Calculated properties

| compound | symmetry | case | method | remark | result |
|---|---|---|---|---|---|
| TiMo3S4Te4 | P3m1 | -0.5% uniaxial strain along [11-20] | r2SCAN | - | average DOS within approximately ±0.4 eV of the Fermi level 0.320 states/eV per atom |
| HfZr4Cu | P4/mmm | - | PBEsol | - | average DOS within approximately ±0.4 eV of the Fermi level 1.095 states/eV per atom |
| NbAl | Pnma, no. 62 | - | PBEsol | - | average DOS within approximately ±0.4 eV of the Fermi level 0.578 states/eV per atom; highest Γ-point phonon frequency of the simulation cell 347.4 cm-1 |
| ordered In0.5Ga0.5S | I4/mcm, no. 140 | - | r2SCAN | - | average DOS within approximately ±0.4 eV of the Fermi level 0.087 states/eV per atom |
| Mn9CoPt2 | P-3m1, no. 164 | - | PBEsol | not the ground state | average DOS within approximately ±0.4 eV of the Fermi level 1.225 states/eV per atom; near-E_F spin polarization 7.50 %; maximum atom-resolved spin moment 1.066 μ_B |
| PtTeSe | P3m1, no. 156 | - | r2SCAN | - | average DOS within approximately ±0.4 eV of the Fermi level 0.289 states/eV per atom; highest Γ-point phonon frequency of the simulation cell 196.2 cm-1 |
| Ba3LaO4 | C2/m, no. 12 | - | PBEsol | - | average DOS within approximately ±0.4 eV of the Fermi level 0.226 states/eV per atom |
| PdCd2Au | Fmmm, no. 69 | - | HSE06 | doubtful: it relaxed to a cell whose proportions differ from the given one's by over 8% | average DOS within approximately ±0.4 eV of the Fermi level 0.275 states/eV per atom; highest Γ-point phonon frequency of the simulation cell 160.2 cm-1; PdAu3–PdCd3 mixing energy (I4/mmm endmembers as reference) -137.0 meV/atom |
| SnGe7C4 | C2 | - | HSE06 | - | average DOS within approximately ±0.4 eV of the Fermi level 0.167 states/eV per atom |
| Sc2FeRu | P4/mmm, no. 123 | - | vdW-DF2 | - | average DOS within approximately ±0.4 eV of the Fermi level 1.137 states/eV per atom; near-E_F spin polarization -55.86 %; maximum atom-resolved spin moment 1.379 μ_B |
| AgCuSb | F-43m, no. 216 | - | r2SCAN | - | average DOS within approximately ±0.4 eV of the Fermi level 0.365 states/eV per atom |
| SnGe7 | I-42m | - | HSE06 | - | average DOS within approximately ±0.4 eV of the Fermi level 0.363 states/eV per atom; highest Γ-point phonon frequency of the simulation cell 192.0 cm-1 |